Calculated properties

barium phosphide (BaP3) (No. 12) by r2SCAN+rVV10 => volumetric mass density 3.95 g/cc, energy above the convex hull of competing phases 31 meV per atom, cohesive energy 4.03 eV per atom
1e15 cm⁻³ doped Al3InP4 of thickness 0.6 µm by diode avalanche simulation with ionisation coefficients from HSE06-matched PBE bands and PBE phonons => V_(BR) 43.1 V
neodymium rhodium copper germanide (NdRhCuGe2) (No. 119) by r2SCAN meta-GGA => enthalpy of formation -0.71 eV per atom
1e15 cm⁻³ doped Ga2AsP of thickness 1.1 µm by band-to-band tunnelling in the simulated diode, from HSE06-matched PBE bands (remark: an upper limit) => log10 of the tunneling current at the breakdown voltage -20 A/cm²
cesium lithium thallium oxide (Cs2Li3TlO4) (No. 72) by r2SCAN meta-GGA => calculated Eg (direct) 2.45 eV
Tl knocked out of GaSb at −0.5% strain by our DFT code (PBE, frozen lattice) => threshold energy for atomic displacement 7.37 eV, incident-electron energy threshold for knock-on damage 470 keV, Frenkel pair formation energy 5.18 eV, recombination barrier 2.19 eV
lanthanum iridium germanide (LaIrGe) (No. 129) by r2SCAN+rVV10 => mean atomic volume 21.8 A^3/atom
scheelite HfGeO4 by r2SCAN meta-GGA => volumetric mass density 8.45 g/cc, energy above the convex hull of competing phases -14 meV per atom, cohesive energy 6.42 eV per atom
GeO2 grown in a hydrogen ambient (10^0 bar, 1300 °C, anion share 1) with Al at a doping level of 10^15 cm⁻³ and given a post-growth anneal at 1100 °C by our DFT code (r2SCAN) (remark: hydrogen from H2 or its compound with the anion, whichever gives it the lower chemical potential; an upper limit) => log10 of the compensating charge concentration in cm⁻³ 12
intermetallic NbRuBi (No. 216) by r2SCAN+rVV10 => mean atomic volume 20.4 A^3/atom
fluorite-type PtGa2 (No. 225) by r2SCAN meta-GGA => volumetric mass density 10.63 g/cc, energy above the convex hull of competing phases -44 meV per atom, cohesive energy 4.42 eV per atom, electronic DOS g(EF) 0.36 per eV per atom
Sr2AgO2At (R-3m) by r2SCAN meta-GGA => mean atomic volume 25.6 A^3/atom
La2TeI2 (No. 166) by optB86b-vdW => sliding barrier ΔE_slide 1.39 meV/Å^2
Heusler Pd2HfAl (Fm-3m), (110) surface by r2SCAN meta-GGA => r2SCAN-calculated energy of nondissociative adsorption of CH4 -0.35 eV, adsorption energy ΔE_ads of CH4 dissociated into neighboring fragments, calculated with r2SCAN -0.45 eV
thallium strontium lead fluoride (Tl2Sr3Pb2F12) (No. 12) by r2SCAN meta-GGA => enthalpy of formation -3.19 eV per atom
BaSc2Se4 (Pnma) by the study of doping limits (r2SCAN+rVV10, against HSE06's band edges) => p-type Fermi-level pinning energy above the valence-band maximum -0.64 eV, depth of the n-type pinning level below the bottom of the conduction band -0.69 eV
Pb(AsF6)F3 (No. 15) by optB86b-vdW => mean atomic volume 14.0 A^3/atom
thulium copper silicide (TmCuSi) (No. 194), (10-12) surface plane by RPBE => Ead of N using RPBE -1.05 eV
lanthanum magnesium aluminum sulfide (La2MgAl2S7) (No. 4) by r2SCAN meta-GGA => volumetric mass density 3.29 g/cc, cohesive energy 4.96 eV per atom
ZrTiAs (I4/mmm) by r2SCAN+rVV10 => mean atomic volume 17.6 A^3/atom
PbZrSi2O8 (No. 82) by r2SCAN+rVV10 => volumetric mass density 6.57 g/cc, energy above the convex hull of competing phases 77 meV per atom, cohesive energy 6.14 eV per atom
scandium nickel arsenide (ScNiAs) (No. 189) by r2SCAN meta-GGA => magnetic moment per atom 0.00 μB per atom
intermetallic Zr2Mo3Re (No. 166) by GGA-PBE => mean atomic volume 18.2 A^3/atom
GaP:Zn ([Zn] = 2×10¹⁶ cm⁻³, ε = +0.6%) by VASP (PBEsol) => Eb 49.1 meV, root mean square (RMS) radius 2.31 nm